Q: What does HSE06 give for Zr on Si's site next to interstitial O in alpha-quartz SiO2 (space group P3221) (charge +2, spin 1, about C1 symmetry, nucleus: O with 1 O at 1.22 Å and 1 Si at 1.91 Å, 1.22 Å from the atom with the most spin)?
A: The ¹⁷O HFC principal value Aii (lowest in magnitude) is 22.3 MHz, the intermediate-magnitude principal value of the ¹⁷O hyperfine tensor is -62.5 MHz, the largest-magnitude principal value of the ¹⁷O hyperfine tensor is -94.7 MHz and the A_iso^core(¹⁷O) is 53.6 MHz.

Task: estimate the r2SCAN with HSE06 band edges result for Fe at an interstitial site (Fe_i) in rhombohedral ZnInGaO4 (space group R3m) (atoms exchanged with reservoirs of the pure elements) (remark: a lower state may be missing; the guest may have taken a host atom's site; an unsure finite-size correction; not checked against measurements).
Answer: ΔHf (EF = E_VBM + Eg/2) -0.38 eV and lowest-formation-energy charge state at midgap 3 e